First-principles data

Within r²SCAN+rVV10, cesium tetrabromozincate in Pnma, #62 is found to have a hole eff. mass (b direction) of 0.53 m_0, a hole effective mass along the c axis of 8.7 m_0 and a m*h,a of 8.7 m_0.
SrGeV2O8 in P-3 was studied in r2SCAN meta-GGA, where its ab-plane hole mass equals 3.0 m_0 and its hole effective mass along the c axis equals 3.3 m_0.
Cu2Ge3O8 in C2/m, #12 was studied in r2SCAN meta-GGA, where its effective hole mass along a direction 38° from the a axis equals 2.3 m_0, its hole eff. mass (b direction) equals 14 m_0 and its effective mass of holes at 38° to the ab-plane normal equals 29 m_0.
Li2PbSiSe4 in Cm, #8 was studied in r2SCAN meta-GGA, where its hole eff. mass (b direction) equals 0.55 m_0, its effective mass of holes at 11° to the ab-plane normal equals 0.58 m_0 and its effective hole mass along a direction 11° from the a axis equals 1.1 m_0.
TlPaGeO5 in C2/c, #15 was studied in r2SCAN meta-GGA, where its hole eff. mass (16° from [101]) equals 1.2 m_0, its hole eff. mass (b direction) equals 1.6 m_0 and its hole eff. mass (11° from [10−1]) equals 3.6 m_0.
Dy2S3 in Pnma was studied in r2SCAN meta-GGA, where its hole effective mass along the c axis equals 0.45 m_0, its m*h,a equals 0.87 m_0 and its hole eff. mass (b direction) equals 1.8 m_0.
Within r²SCAN+rVV10, RbCaAs (rubidium calcium arsenide) in P4/nmm, #129 is found to have an ab-plane hole mass of 3.6 m_0 and a hole effective mass along the c axis of 2.5 m_0.
CoPdCl4 in C2/c was studied in r²SCAN+U+rVV10, where its effective mass of holes at 8° to the ab-plane normal equals 4.2 m_0, its effective hole mass along a direction 8° from the a axis equals 19 m_0 and its hole eff. mass (b direction) equals 48 m_0.
Within r²SCAN+rVV10, TiGeTe4 in Cmc21, #36 is found to have a hole effective mass along the c axis of 0.39 m_0, a hole eff. mass (b direction) of 0.83 m_0 and a m*h,a of 0.84 m_0.
Within r²SCAN+rVV10, K3TiCl7 in Cm is found to have a m*h (∥ [101]) of 1.8 m_0.
Within r²SCAN+rVV10, C10H6Cl2N2S2 in P-1 is found to have a hole mass mh at 2° off the b-axis of 3.2 m_0, an effective hole mass along a direction 22° from the a axis of 25 m_0 and an effective mass of holes at 19° to the ab-plane normal of 40 m_0.
CdMnO2Cl in P21/m was studied in r²SCAN+U, where its hole eff. mass (b direction) equals 0.63 m_0.
Within r²SCAN+rVV10, gold cyanide in P6mm, #183 is found to have an ab-plane hole mass of 0.67 m_0 and a hole effective mass along the c axis of 2.0 m_0.
Within r2SCAN meta-GGA, AgP3O8 in C2/m, #12 is found to have a m*h (∥ [10−1]) of 7.6 m_0, a hole eff. mass (b direction) of 14 m_0 and a m*h (∥ [101]) of 17 m_0.
LiPbInCl6 in P-31c was studied in r²SCAN+rVV10, where its ab-plane hole mass equals 1.6 m_0 and its hole effective mass along the c axis equals 0.74 m_0.
alpha-zinc pyrovanadate was studied in r2SCAN meta-GGA, where its effective mass of holes at 10° to the c-axis equals 1.0 m_0, its effective mass of holes at 10° to the bc-plane normal equals 3.9 m_0 and its hole eff. mass (b direction) equals 8.3 m_0.